First-principles data

formula & symmetry & system & method & remark & result & lab value \\
\hline
As4 Cu1 Hf2 & P-4m2 & - & DFT-HSE06 & doubtful: it includes the strain energy of another functional's geometry & heat of formation -0.7 eV atom⁻¹ & - \\
9R-barium ruthenate & - & +1.6% uniaxial deformation along [0001], cell otherwise fixed & PET-MAD-S 1.6 (machine-learned potential) & - & total energy per atom referenced to zero strain 2.300 meV per atom; longitudinal stress in uniaxial tension (+) or compression (−) 3.290 GPa & - \\
Al3 Cu2 Pt1 & Cmmm & - & PET-OMat-S (machine-learned potential) & without LO-TO splitting & highest optical phonon frequency at Γ 351 cm-1 & - \\
Al2 Rh1 Ru1 & Fm-3m & - & DFT-PBEsol & - & D(E) averaged from about 0.2 eV below to about 0.2 eV above E$_F$ 0.300 states/eV per atom; mean magnitude of the group velocity on the Fermi surface 7.855 10⁵ m/s; orientationally averaged unscreened plasma frequency 6.301 eV; ρ × λ (directional average) 10.85 10⁻¹⁶ Ω m² & - \\
Ag2 Au1 F6 Li3 & C2/m & - & DFT-r2SCAN & - & mean bond length between the Li site and its 6 nearest neighbours 2.015 Å & - \\
Al2 Be1 Te4 & I-4 & - & r²SCAN+rVV10 & - & heat of formation -0.5 eV atom⁻¹ & - \\
Sr2ZnCdO2Se2 & Cm & on the lattice of Sr2ZnCdO2Te2 & DFT-r2SCAN & - & ⟨d$_{NN}$⟩ 2.304 Å; mean bond length between the Se site and its 2 nearest neighbours 2.685 Å & - \\
Ag2 Cd1 Ge1 Te4 & I-42m & - & DFT-r2SCAN & - & lattice parameter along the a axis 6.361 Å; c-axis lattice parameter 12.76 Å; crystallographic density D$_x$ 5.863 g/cm3; ⟨d$_{NN}$⟩ 2.693 Å; average nearest-neighbor distance around Te (CN = 4) 2.760 Å & - \\
ordered Sn$_{0.625}$Si$_{0.375}$ & Cm & - & PET-OMat-S (machine-learned potential) & - & average volume per atom 30 Å³ per atom & - \\
B2 MgY & Pm-3m & - & DFT (LDA) & - & D(E) averaged from about 0.2 eV below to about 0.2 eV above E$_F$ 1.218 states/eV per atom; mean magnitude of the group velocity on the Fermi surface 2.937 10⁵ m/s; G$_H$ 22.19 GPa; Young's modulus (Voigt–Reuss–Hill average) 57.38 GPa; C11 57.22 GPa; C12 40.73 GPa & shear modulus 26.8 GPa (Voigt average from measured stiffnesses), C11 53.3 GPa, C12 36.4 GPa \\
ordered Ta$_{0.5}$Nb$_{0.5}$Mo & C2/m & - & DFT-PBEsol & - & min. optical phonon freq. at Γ (imag. as negative) 150.7 cm-1; λ$_e$-ph 0.304; average distance an electron travels between collisions at 300 K 14.02 nm & - \\
K1 O2 Y1 & P6$_3$/mmc & - & HISS & - & calculated band gap 6.6 eV & - \\